Simulation summary

## RbTl2Np3O12 (space group R-3m, rhombohedral)
DFT-HSE06 results
calculated electronic band gap: 2.32 eV

## YPS (space group Pnma, orthorhombic)
DFT-HSE06 results
calculated electronic band gap: 0.90 eV

## Li3Mg5GeBi3 (space group R3m, rhombohedral)
DFT-HSE06 results
calculated electronic band gap: 1.01 eV

## Sm4Mo4O11 (space group Pbam, orthorhombic)
DFT-HSE06 results
remark: In HSE06's run a moment on Mo fell from 1.31 to 0.00 μB. In many like cases that we examined, a state that kept its moment lay lower in HSE06, so this gap may be a higher state's, and far off; 4f levels left out
calculated electronic band gap: 0.71 eV

## CdS (space group Pm-3n, cubic)
DFT-HSE06 results
calculated electronic band gap: 2.33 eV
experiment: CdS (β): band gap = 2.5 eV (single crystal)

## LaCdAsO (space group P4/nmm, tetragonal)
DFT-HSE06 results
calculated electronic band gap: 1.84 eV

## VTe2 (space group P-6m2)
DFT-HSE06 results
calculated electronic band gap: 0.22 eV

## Cr4Ni15Ga (space group P4/mmm)
DFT-r2SCAN results
calculated electronic band gap: 0.00 eV